Computed values

an individual In atom on the (0001) surface of Re was studied in r2SCAN+rVV10, where its shortest adatom–Re bond length at the saddle point of the hop with the lowest activation energy equals 2.80 Å, its vertical distance above the clean surface's outermost atom at the saddle of the minimum-barrier hop equals 2.42 Å, its Bader charge at the saddle point for the most favorable hop equals 0.35 e and its abs(μ$_{spin}$) on the adatom (Hirshfeld, easiest-hop saddle) equals 0.00 μB.